Calculated properties

1. Sr₂MnO₃ [Immm, no. 71], ε_[010] = +1%, uniaxial: rigid-ion Morse (force field) (remark: doubtful: it relaxed to a cell whose proportions differ from the given one's by over 8%) energy relative to the unstrained cell 0.689 meV/atom, uniaxial stress, positive in tension 1.385 GPa
2. CsLaIn2I6 [R3], +1.6% biaxial strain in the (0001) plane: DFT-PBEsol energy relative to the unstrained cell 0.987 meV/atom, mean in-plane stress, positive in tension 0.203 GPa
3. cubic STO, applied [110]–[001] shear of +3.38%: DFT-r2SCAN energy relative to the unstrained cell 5.205 meV/atom, shear stress 4.134 GPa
4. hcp titanium, biaxially strained by +2.4% in the (10-10) plane: GFN1-xTB (tight binding) energy relative to the unstrained cell 16.50 meV/atom, mean in-plane stress, positive in tension 5.341 GPa
5. RbNa2H3 [Immm], +1.5% uniaxial strain along [001], other dimensions held: DFT-PBEsol energy relative to the unstrained cell 0.438 meV/atom, uniaxial stress, positive in tension 0.511 GPa
6. Al4PAs3 [P-4m2], +3% biaxial strain in the (001) plane, other dimensions held: PBEsol+D3(BJ) energy relative to the unstrained cell 20.41 meV/atom, mean in-plane stress, positive in tension 4.745 GPa
7. AgBS₂ [C2/c, no. 15], -3% (001) biaxial strain, out-of-plane dimension fixed: r²SCAN+D3(BJ) (remark: doubtful: it relaxed to a cell whose proportions differ from the given one's by over 8%) energy relative to the unstrained cell 14.80 meV/atom, mean in-plane stress, positive in tension -4.553 GPa
8. Mg₂Ge₂PBi₃ [C2, no. 5], applied [001]–[010] shear of +2.25%: AM05 energy relative to the unstrained cell 0.179 meV/atom, shear stress 0.159 GPa
9. AlB2PAs2 [Imm2], +2% uniaxial strain along [010], other dimensions held: DFT-r2SCAN energy relative to the unstrained cell 4.872 meV/atom, uniaxial stress, positive in tension 4.925 GPa
10. pyrite-type SiN₂, ε_[110] = +1.5%, uniaxial: DFT-r2SCAN energy relative to the unstrained cell 4.156 meV/atom, uniaxial stress, positive in tension 12.00 GPa
11. KSrCO₃F [P-6m2, no. 187], biaxially strained by -2% in the (0001) plane: DFT-PBEsol energy relative to the unstrained cell 5.877 meV/atom, mean in-plane stress, positive in tension -2.759 GPa
12. ordered Ge₀.₅Si₂.₅C [Pmm2, no. 25], ε_[100] = +1.2%, uniaxial: GFN1-xTB (tight binding) energy relative to the unstrained cell 1.400 meV/atom, uniaxial stress, positive in tension 2.312 GPa